Calculated properties

r²SCAN predicts that Zr6Au16Al7 (space group Fm-3m) has a modulus of rigidity (G) of 59.4 GPa, a Young's modulus of 156 GPa, a Poisson's ratio of 0.32, a ρ of 12.6 g cm⁻³, a modulus of hydrostatic compression of 143 GPa and an AU of 0.01.